1. SiF* decomposition to F* + Si* on Si-terminated HfSi(210) (axis convention b < c < a): rev-vdW-DF2 transition-state F–Si bond length for the bond being broken 2.25 Å, ν_imag of the transition state (magnitude, slab frozen) 117 cm⁻¹, net adsorbate charge at the transition state from Bader analysis -0.67 e, ΔZPE‡ (forward) -0.01 eV